Computed values

We ran DFT (LDA) on GaBr2I (space group P63/mmc) and found that its computed band-gap energy is 1.3 eV. We ran DFT-PBEsol on CaHOBr (space group P63mc) and found that its θ_D from the mean sound velocity is 314.6 K. When tristrontium tungstate (Sr3WO6) (space group C2/m) (biaxially strained by +2% in the (010) plane) is calculated with r²SCAN0, the computed smallest direct gap is 5.629 eV. We ran BEEF-vdW on Sc3CAs (space group Cmcm) and found that its E_f is -0.9 eV/atom.